Calculated properties

[r2SCAN+rVV10] Sc₂CI (P6₃/mmc, #194): mass per unit volume = 5.10 g/cm3, E_compound − E_competing phases = 5 meV atom⁻¹, crystal binding energy relative to isolated atoms = 5.33 eV/atom, DOS at E_F = 0.63 per eV per atom
[r2SCAN] GaHf₄S₈ (R3̄m, #166): magnetic moment = 0.00 μB per atom
[r2SCAN] Mg₂TaN₃ (C2/m, #12), (101̄) face: γ_surf = 1.26 J m-2
[r2SCAN+rVV10, for its lowest face] Zr₆TaIn₃C₆Bi₂ (P3̄m1, #164): surface energy = 0.25 J m-2, Φ = 4.14 eV
[r2SCAN] SiCH2 (P3m1), neutral Si vacancy, Si-rich: energy of formation = 4.62 eV
[r2SCAN+rVV10] Y₃Ge₅Br (Cmcm, #63): magnetic moment = 0.00 μB per atom
[r2SCAN] ZnBeAlPN4 (I-4): compression modulus = 214 GPa
[r2SCAN, without spin-orbit coupling, over all directions] Ag2ZnSiS4 (Pc): conduction-band effective mass = 0.24 m_e